DFT results

Formula & Symmetry & Theory & Remark & Formation energy [eV per atom] \\
\hline
Mo2 Se4 Te2 Zr1 & Cm, No. 8 & LDA & doubtful: it includes the strain energy of another functional's geometry & -0.67 \\